Calculated properties

When gaseous OsO3F2 (name: difluorotrioxoosmium) is calculated with ωB97M-V//ωB97X-D3(BJ) (remark: not checked against measurements; the double hybrid and the other functionals disagree), the adiabatic ionization energy (AIE) is 12.21 eV and the E(neutral) − E(anion) at the anion's equilibrium geometry is 4.56 eV. When I on C's site in 3C-SiC (space group F-43m) (charge +3) is calculated with r²SCAN, the isotropic on-site force constant of I is 20.8 eV/Å². We ran LAK + defect scattering theory on off-center Co on Zr's site in ZrSi<sub>2</sub> (space group Cmcm, no. 63) (remark: not checked against measurements) and found that its direction-averaged residual resistivity per atomic percent in the dilute limit is 82.9 μΩ cm per at.%. We ran ωB97X-D3(BJ) on gaseous Ru(CO)4(SMe2)⁺ (doublet, cation of: tetracarbonyl(dimethyl sulfide)ruthenium) and found that its ∠(C–Ru–S)_max is 169 °. We ran scalar-relativistic CCSD(T) on the isolated neutral H–P diatomic system (lowest electronic state obtained, classical binary collision, repulsive part of the potential only, energy in the centre-of-mass frame) (remark: not checked against measurements) and found that its transport cross section at 100 eV is 0.730 Å², its transport cross section at 300 eV is 0.268 Å², its transport cross section at 1000 eV is 0.0736 Å² and its transport cross section at 3000 eV is 0.0186 Å². When the gas-phase ligand-exchange reaction Al(C<sub>2</sub>H<sub>5</sub>)<sub>3</sub> + AlH<sub>3</sub> → AlH(C<sub>2</sub>H<sub>5</sub>)<sub>2</sub> + AlH<sub>2</sub>(C<sub>2</sub>H<sub>5</sub>) is calculated with ωB97X-D3(BJ), the d(Al–H) of the new bond in the first product is 1.60 Å, the BO_Mayer(Al–H) of the new bond in product 1 is 0.95, the q<sub>Hirshfeld</sub>(Al) in product 1 is 0.54 e, the length of the newly formed Al–C bond in the second product is 1.95 Å, the Mayer bond order (MBO) of the newly formed Al–C bond in the second product is 1.03 and the Hirshfeld charge of the aluminum atom in the second product is 0.51 e. We ran r2SCAN+rVV10//rev-vdW-DF2 on CH<sub>3</sub>I surface species on a NiSi<sub>2</sub>(111) slab with silicon termination (remark: the same calculation in rev-vdW-DF2 missed its lab check on binding energies) and found that its harmonic Gibbs free energy of adsorption at 10 Pa and 200 °C is 0.69 eV, its harmonic Gibbs free energy of adsorption at 10 Pa and 300 °C is 0.90 eV and its harmonic Gibbs free energy of adsorption at 10 Pa and 400 °C is 1.11 eV. When a zinc atom occupying a gallium lattice site in beta-Ga<sub>2</sub>O<sub>3</sub> (space group C2/m, no. 12) (charge 0, spin 1/2, on the Ga site with 4 O at a mean 1.84 Å, about Cs symmetry, nucleus: Ga with 6 O at 1.88 to 2.10 Å, 4.35 Å from the atom with the most spin, mean of 2 alike) is calculated with DD-PBE0 on HSE06 geometries (remark: the isotropic part lacks core polarization), the isotropic hf interaction constant a of ⁶⁹Ga is -3.19 MHz and the axial hyperfine coupling constant b of ⁶⁹Ga (with A∥ = a + 2b) is 0.26 MHz. We ran transition-state theory on rev-vdW-DF2//r2SCAN+rVV10 (no better than guessing on published processes) on the initial uptake of dimethylbis(methylcyclopentadienyl)hafnium with no inhibitor on Pt(111) (clean) vs. a-SiO<sub>2</sub> (4.1 OH nm⁻²) (precursor gas at 10 Pa) (remark: this method missed its lab check on sticking probabilities; first steps on ideal surfaces, not a film's selectivity; one patch of a glass that a learned potential made; the slab has a lower form; this approach missed its lab check on selectivity; uptake on Pt(111) may be too high) and found that its decadic logarithm of the uptake rate ratio r(Pt(111))/r(SiO<sub>2</sub>) at 150 °C is 1.4, its decadic logarithm of the uptake rate ratio r(Pt(111))/r(SiO<sub>2</sub>) at 250 °C is 2.3 and its decadic logarithm of the uptake rate ratio r(Pt(111))/r(SiO<sub>2</sub>) at 350 °C is 2.9. When Al<sub>0.67</sub>Sc<sub>0.33</sub>N, layered hexagonal, buckling suppressed by constraint, Y dopant on 8.33% of cation sites (on a wurtzite-phase (0001) template at +1% epitaxial strain, single quasirandom Al<sub>28</sub>Sc<sub>16</sub>Y<sub>4</sub>N<sub>48</sub> supercell) is calculated with r2SCAN+rVV10, the effective coordination of N atoms is 3.8 and the average bond length l<sub>av</sub> of N is 1.965 Å. We ran transition-state theory on rev-vdW-DF2//r2SCAN+rVV10 on the reaction BuSH → SBu* + H* (by S-H scission; BuSH = butanethiol) on amorphous HfO<sub>2</sub> surface with an OH density of 6.7 nm⁻² (10 Pa gas pressure, 1.19 nm² cell) (remark: this method missed its lab check on sticking probabilities; one patch of a glass that a learned potential made; the product can fall back, so it assumes a further step that takes 1 s; the product is barely a minimum; with estimated vibrations) and found that its log10 of the net rate per site in s⁻¹ at 150 °C, ignoring competing reactions is -6.3, its log10 of the net rate per site in s⁻¹ at 250 °C, ignoring competing reactions is -7.8, its log10 of the net rate per site in s⁻¹ at 350 °C, ignoring competing reactions is -8.8 and its log10 of the net rate per site in s⁻¹ at 450 °C, ignoring competing reactions is -9.6. When the gas-phase ligand-exchange reaction TaCl<sub>5</sub> + Zn(C<sub>2</sub>H<sub>5</sub>)<sub>2</sub> → Ta(C<sub>2</sub>H<sub>5</sub>)Cl<sub>4</sub> + Zn(C<sub>2</sub>H<sub>5</sub>)Cl is calculated with CCSD(T)//ωB97X-D3(BJ) (remark: not checked against measurements), the molar reaction enthalpy Δ<sub>r</sub>H at T = 298 K is -43.3 kJ/mol.